Calculated properties

## MnZrGeN3 [#129]
r2SCAN results
mass per unit volume: 6.07 g/cc
decomposition energy ΔEd (compound minus competing phases): 388 meV atom⁻¹
atomisation energy per atom: 5.09 eV atom⁻¹
DOS at EF: 0.13 per eV per atom

## nickel(II) metavanadate [#2]
r2SCAN+U results
mass per unit volume: 4.36 g/cc
decomposition energy ΔEd (compound minus competing phases): 0 meV atom⁻¹

## ErCoGe [P-62m]
r2SCAN results
mass per unit volume: 9.39 g/cc
decomposition energy ΔEd (compound minus competing phases): 30 meV atom⁻¹
DOS at EF: 0.24 per eV per atom

## Zr2GeO2 [#11], no spin
r2SCAN results
mass per unit volume: 6.44 g/cc
atomisation energy per atom: 6.73 eV atom⁻¹
DOS at EF: 0.124 per eV per atom

## YBiIrSe5 [#2]
r2SCAN+rVV10 results
mass per unit volume: 6.91 g/cc
decomposition energy ΔEd (compound minus competing phases): 64 meV atom⁻¹
atomisation energy per atom: 4.41 eV atom⁻¹

## zinc pyrovanadate [#2]
r2SCAN results
mass per unit volume: 4.46 g/cc
atomisation energy per atom: 5.14 eV atom⁻¹

## Ru3As2 [P-1]
r2SCAN+rVV10 results
mass per unit volume: 9.66 g/cc
decomposition energy ΔEd (compound minus competing phases): 97 meV atom⁻¹
atomisation energy per atom: 5.42 eV atom⁻¹
DOS at EF: 0.40 per eV per atom

## UMnIrSn [#216]
r2SCAN results
mass per unit volume: 12.96 g/cc
decomposition energy ΔEd (compound minus competing phases): 197 meV atom⁻¹
atomisation energy per atom: 5.07 eV atom⁻¹
DOS at EF: 0.32 per eV per atom

## PtN2O7 [#2]
r2SCAN+rVV10 results
mass per unit volume: 4.39 g/cc
decomposition energy ΔEd (compound minus competing phases): 24 meV atom⁻¹
atomisation energy per atom: 3.89 eV atom⁻¹

## Sc2Se3 [Fddd]
r2SCAN+rVV10 results
mass per unit volume: 4.55 g/cc
atomisation energy per atom: 5.28 eV atom⁻¹
experiment: density 4.55 g/cm³ (Sc2S3 type, orthorhombic, 298 K), cohesive energy 4.91 eV per atom (heats of formation)

## PAt3O4 [#129]
r2SCAN+rVV10 results
mass per unit volume: 5.36 g/cc
decomposition energy ΔEd (compound minus competing phases): 0 meV atom⁻¹

## Bi2Nb4O13 [#5]
r2SCAN+rVV10 results
mass per unit volume: 6.36 g/cc
atomisation energy per atom: 6.18 eV atom⁻¹